| formula | space group | system | method | remark | anisotropic component (A∥ − A_iso)/2 of the ⁹¹Zr hyperfine tensor [MHz] |
|---|---|---|---|---|---|
| monoclinic ZrO2 | P21/c | Cu on Zr's site, charge 0, spin 1/2, about C1 symmetry, nucleus: Zr with 7 O at 2.05 to 2.28 Å, 2.11 Å from the atom with the most spin | PBEsol on HSE06 geometries | hardly checked against measurements for such a metal; the isotropic part lacks core polarization | 0.34 |
| ordered Hf0.5Zr0.5O2 | Pc | vacancy–Al defect pair (VO–AlHf), polar orthorhombic phase, Hf and Zr in alternate (001) planes, charge +2, spin 1/2, on the O site with 2 Hf and 2 Zr at a mean 2.19 Å, about C1 symmetry, nucleus: Zr with 7 O at 2.01 to 2.36 Å, 2.36 Å from the atom with the most spin | PBEsol on HSE06 geometries | the isotropic part lacks core polarization | -0.75 |